We ran r2SCAN+rVV10 on the band of the O-H stretch of OH bonded to Hf (the 2nd highest in wavenumber of 3 such; one mode per cell) at the reacting site after the step O-Hf(C5H5)(OH)2* + H2O → O-Hf(OH)3* + CpH (earlier: HfCp(NMe2)3 binds at O-H and loses NMe2 as HNMe2, then H2O replaces the grafted group's NMe2 with OH, releasing HNMe2 (twice)) on (101) surface of α-cristobalite SiO2 with 4.9 Q³ silanols/nm² (1.6 nm² cell) (remark: not checked against measurements; the product may have lower forms) and found that its infrared intensity (per cell, field normal to the surface) is 17 km/mol.